Computed values

cubic LiTl2InCl6 (Fm-3m) | r²SCAN+rVV10 | bulk-to-shear modulus ratio 1.87 | compressional wave velocity 3.31 km s⁻¹ | transverse acoustic velocity 1.85 km s⁻¹ | mean acoustic wave velocity 2.06 km s⁻¹ | Debye temperature TD 210 K | minimum lattice thermal conductivity 0.46 W/(m·K)
MnTiV2O6 (P1) | r²SCAN+U | bulk-to-shear modulus ratio 2.82 | compressional wave velocity 7.85 km s⁻¹ | transverse acoustic velocity 3.85 km s⁻¹ | mean acoustic wave velocity 4.33 km s⁻¹ | Debye temperature TD 588 K | minimum lattice thermal conductivity 1.8 W/(m·K)
monoclinic Gd4Al4O11 (Pm) | r²SCAN | bulk-to-shear modulus ratio 1.62 | compressional wave velocity 6.72 km s⁻¹ | transverse acoustic velocity 3.91 km s⁻¹ | mean acoustic wave velocity 4.34 km s⁻¹ | Debye temperature TD 584 K | minimum lattice thermal conductivity 1.7 W/(m·K)
tetragonal ZrNbMo2 (P4/mmm) | r²SCAN (remark: metallic, and in good metals electrons carry most of the heat) | bulk-to-shear modulus ratio 4.81 | compressional wave velocity 5.10 km s⁻¹ | transverse acoustic velocity 2.06 km s⁻¹ | mean acoustic wave velocity 2.33 km s⁻¹ | Debye temperature TD 267 K | minimum lattice thermal conductivity 0.76 W/(m·K)
tetragonal ZrFeCoGe2 (I-4m2) | r²SCAN (remark: metallic, and in good metals electrons carry most of the heat) | bulk-to-shear modulus ratio 2.65 | compressional wave velocity 5.34 km s⁻¹ | transverse acoustic velocity 2.68 km s⁻¹ | mean acoustic wave velocity 3.00 km s⁻¹ | Debye temperature TD 362 K | minimum lattice thermal conductivity 0.97 W/(m·K)
rhombohedral Sr2AuAl6Si4 (R-3m) | r²SCAN (remark: metallic, and in good metals electrons carry most of the heat) | bulk-to-shear modulus ratio 1.60 | compressional wave velocity 5.83 km s⁻¹ | transverse acoustic velocity 3.40 km s⁻¹ | mean acoustic wave velocity 3.77 km s⁻¹ | Debye temperature TD 403 K | minimum lattice thermal conductivity 0.91 W/(m·K)
β-NiUO4 | r²SCAN+U | bulk-to-shear modulus ratio 1.89 | compressional wave velocity 5.00 km s⁻¹ | transverse acoustic velocity 2.78 km s⁻¹ | mean acoustic wave velocity 3.10 km s⁻¹ | Debye temperature TD 402 K | minimum lattice thermal conductivity 1.1 W/(m·K)
tetragonal CuFeCrSe4 (P4122) | r²SCAN (remark: metallic, and in good metals electrons carry most of the heat) | bulk-to-shear modulus ratio 2.43 | compressional wave velocity 4.43 km s⁻¹ | transverse acoustic velocity 2.28 km s⁻¹ | mean acoustic wave velocity 2.56 km s⁻¹ | Debye temperature TD 283 K | minimum lattice thermal conductivity 0.69 W/(m·K)